When the dissociation of gaseous MoCl5(NiPr2)⁻ into MoCl5⁻ and NiPr2 is calculated with ωB97M-V//ωB97X-D3(BJ) (remark: not checked against measurements; far from the other functionals), the dissociation energy at 0 K is 1.02 eV.

When the gas-phase dissociation Pd(MeCp)(allyl)⁺ → Pd(allyl) + MeCp⁺ is calculated with ωB97M-V//ωB97X-D3(BJ) (remark: not checked against measurements; a ground state's spin is unsure), the dissociation energy at 0 K is 4.29 eV.

When the gas-phase dissociation WHEt5⁻ (rearranged) → WHEt4 + C2H5⁻ is calculated with ωB97M-V//ωB97X-D3(BJ) (remark: not checked against measurements), the dissociation energy at 0 K is 3.01 eV.